At the rev-vdW-DF2 level, the reaction SiH2I2* → SiH2I* + I* on Co/Si-terminated CoSi(100) precovered with 3.4 CH2CHCH2 per nm² (1.17 nm² cell) (remark: not checked against measurements; the layer rearranges into a higher form than its reference, and a lower one may exist; it may split as it lands) shows a reaction energy with each species adsorbed separately of -0.92 eV.
At the RPBE//rev-vdW-DF2 level, the dissociation of adsorbed CH3N(CH3)CHCH into adsorbed N(CH3)2 and C2H2 on the Al-terminated NiAl(100) surface (remark: not checked against measurements) shows a reaction energy with each species adsorbed separately of -0.60 eV.
According to rev-vdW-DF2, surface Cl-transfer reaction Al(N(CH3)2)3* + ZrCl4* → Al(N(CH3)2)3Cl* + ZrCl3* on ZrAl3(110) (D023 structure, Al-terminated) (remark: this method puts whole depositions too far uphill) has a reaction energy with each species adsorbed separately of 0.87 eV.
According to RPBE//r2SCAN+rVV10, the etch step (*N)(*O)2SiF + HF(g) → (*N)(*O)SiF2 + *OH (HF breaking the Si-O back bond) on Si2N2O (amorphous, surface groups per nm²: 1.7 NH2, 3.4 OH, 3.4 NH) (reactive Si (initial bond lengths to F, O, O, N of 1.59, 1.62, 1.62, 1.70 Å), scission of the 1.62 Å bond, 1.18 nm² supercell) (remark: not checked against measurements; its edge-sharing tetrahedra may be unusually reactive; one patch of a glass that a learned potential made; one site of one small amorphous model; the surface is metastable, as it has a lower form) has an energy change on forming the product from the separated reactants of 0.02 eV.
At the r2SCAN on r2SCAN+rVV10 geometries level, the reaction Si-O + H2S → Si-SH + H-O of one molecule with one Si-O bond in borophosphosilicate glass (BPSG) with 3 B and 2 P atoms per 14 Si atoms (Si28B6P4O75 cell) (single typical site: bond length 1.62 Å, Si under attack with 4 O neighbors, departing O with 2 Si neighbors and a bond angle of 136°) (remark: the same calculation in r2SCAN+rVV10 missed its lab check on reaction energies; the glass is a bond-switching model) shows a reaction energy ΔE referenced to the isolated molecule and the bare glass, negative if favorable of 1.55 eV.
According to rev-vdW-DF2, the reaction RhCp(CO)2* → Rh(CO)2* + (Cp)* on Rh(100) (remark: this method puts whole depositions too far uphill; an adsorbate's ring lies on the surface, and has nearly left its metal) has a reaction energy with each species adsorbed separately of -0.82 eV.
At the optB88-vdW//rev-vdW-DF2 level, the reaction NiCp(NO)* → Ni(NO)* + (Cp)* on Al-terminated Ni2Al3(10-11) (remark: this method puts whole depositions too far uphill; a ligand is bound by another atom than usual) shows a reaction energy with each species adsorbed separately of -0.65 eV.
At the rev-vdW-DF2//r2SCAN+rVV10 level, the reaction AlMe2* → AlMe* + Me* (further dissociation; following AlMe3 → AlMe2* + Me*; the grafted Al is bonded to three Co of the surface) on clean cobalt (0001) surface (slab model with a 0.84 nm² lateral cell) (remark: not checked against measurements) shows a reaction energy of -0.45 eV and a ΔE_rxn, product at the best site found of -0.46 eV.
According to r2SCAN+rVV10//rev-vdW-DF2, the reaction NO* → N* + O* on Si/Ti-terminated C54-TiSi2(131) (axes a < b < c) (remark: not checked against measurements) has a reaction energy with each species adsorbed separately of -3.39 eV.
According to r2SCAN on r2SCAN+rVV10 geometries, the reaction Zn-O + HCl → Zn-Cl + H-O of one molecule with one Zn-O bond in amorphous phase of ZnSnO3 (at one 2 Å bond picked for a low transition state and for a low product, with the attacked Zn bonded to 4 O, and the leaving O to 1 Zn and 2 Sn at angles of 102° and 117° to the bond) (remark: the same calculation in r2SCAN+rVV10 missed its lab check on reaction energies; a learned potential made the glass; other bonds change too; the search is unsure in glasses with a metal; the molecule falls apart with no barrier; includes a lasting rearrangement of the glass) has a reaction energy ΔE referenced to the isolated molecule and the bare glass, negative if favorable of -0.23 eV.
At the optB88-vdW//rev-vdW-DF2 level, decomposition of adsorbed RuH2(PF3)4 to adsorbed RuH2(PF3)3 and adsorbed PF3 on Al/Ru-terminated RuAl(110) (remark: this method puts whole depositions too far uphill; a pose with a barely broken bond is lower) shows a reaction energy with each species adsorbed separately of -2.63 eV.
At the RPBE//rev-vdW-DF2 level, BH* dissociation to B* and H* on the Pt(111) surface (remark: not checked against measurements) shows a reaction energy with each species adsorbed separately of 0.46 eV.
At the optB88-vdW//rev-vdW-DF2 level, the reaction HfCp2(NH)Cl* → HfCp2(NH)* + Cl* on Hf/N-terminated HfN(100) (remark: this method puts whole depositions too far uphill; an adsorbate's ring lies on the surface, and has nearly left its metal) shows a reaction energy with each species adsorbed separately of -0.47 eV.
According to optB88-vdW//rev-vdW-DF2, the reaction Al(CH3CH(CH2)CH3)2(acac)* → Al(CH3CH(CH2)CH3)(acac)* + CH3CH(CH2)CH3* on Al/Cu-terminated η2-CuAl(001) (axes b < c < a) (acac: acetylacetonate) (remark: this method puts whole depositions too far uphill) has a reaction energy with each species adsorbed separately of -0.62 eV.
According to r2SCAN+rVV10//rev-vdW-DF2, the reaction HCl* + O* → OH* + Cl* on Si/Ti-terminated Ti5Si3(0001) (remark: not checked against measurements; run without spin, with rev-vdW-DF2's change with spin added; the program warned about an electronic state; an adsorbed atom has sunk below the surface) has a reaction energy with each species adsorbed separately of -1.37 eV.
According to RPBE//rev-vdW-DF2, bond scission in MoO(HCl)(NH2)Cl3* to give MoO(NH2)Cl3* and HCl* on a β-Mo2N(001) slab terminated by Mo and N atoms (remark: this method puts whole depositions too far uphill) has a reaction energy with each species adsorbed separately of -2.63 eV.